DFT results

Task: estimate the DFT (LDA) result for polar orthorhombic (space group No. 29) HfO2 co-substituted with Gd (12.5% of cation sites) and Si (6.25% of cation sites) plus compensating O-site vacancies (3.12% of O sites) (relaxed lattice parameters and positions (zero stress), one Hf26Gd4Si2O62 SQS, no configurational averaging) (remark: not checked against measurements; the polar phase is strongly distorted).
Answer: Hill bulk modulus, BH 171 GPa and shear modulus (Voigt–Reuss–Hill average) 85 GPa

Q: What does ωB97M-V//ωB97X-D3(BJ) give for gaseous i-C3F7OCH3 (name: heptafluoroisopropyl methyl ether)?
A: The vertical ionisation energy (VIE) is 11.78 eV and the IE_ad is 10.86 eV.